At the HSE06 level, P42/nmc ZrO<sub>2</sub> containing 3.12 cation% Sr, compensating O vacancies on 1.56% and further uncompensated O vacancies on 3.12% of the O sites (stress-free, one quasi-random Zr31SrO61 cell) (remark: the same calculation in r2SCAN+rVV10 missed its lab check; the tetragonal cell is distorted, and is tetragonal only on average) shows a mean static permittivity (at fixed strain) of 34.2, a lowest principal static permittivity (at fixed strain) of 21.5, a middle principal static permittivity (at fixed strain) of 36.3 and a highest principal static permittivity (at fixed strain) of 44.7.
At the rev-vdW-DF2 level, a bilayer of α-In2Se3-type In2S3 (fourfold side down) on α-In2Se3-type In2S3 (fourfold side up) sliding from AcBbA BcCaB to AcBbA CaAbC stacking (at +4% biaxial strain, sites lettered from the bottom, anions in capitals) (remark: not checked against measurements) shows an energy of a shear domain wall (Frenkel-Kontorova model) of 0.720 eV/nm, an energy of a tensile domain wall (Frenkel-Kontorova model) of 1.272 eV/nm and a width of a tensile domain wall (Frenkel-Kontorova model) of 5.04 nm.
At the rev-vdW-DF2 level, the band of the skeletal bend at CH bonded to two C and Ru (mixed with the antisymmetric Ru-C stretch of CH bonded to two C and Ru; the higher in wavenumber of 2 such; one mode per cell) at the reacting site after the step Ru(chd)(CO)3 → Ru(chd)(CO)2* + CO (chd = 1,3-cyclohexadiene) on hydroxylated (101) face of α-cristobalite SiO<sub>2</sub> with 4.9 OH nm⁻² present as single silanols (1.6 nm² cell) (remark: such values missed their lab check in r2SCAN+rVV10; the product may have lower forms) shows a harmonic wavenumber of 612 cm-1.
According to LAK with a full core hole on r2SCAN geometries, an O atom (of a hydroxyl; neighbours Ga at 1.91 Å (which has 4 O), Ga at 1.94 Å (5 O); H at 0.997 Å; 1.0 Å from the defect) at interstitial H (charge +1; as a hydroxyl; nearest metals Ga at 2.4 Å, Ga at 2.5 Å, Ga at 2.5 Å, Zn at 2.6 Å and In at 3.1 Å) in amorphous In-Ga-Zn oxide (In:Ga:Zn = 1:3:2) (remark: such values missed their lab check; a learned potential made the glass) has a shift of the onset of the O K-edge absorption (relative to the same atom without the defect) of 1.84 eV and a shift of the centroid of the O K-edge absorption (relative to the same atom without the defect) of 1.04 eV.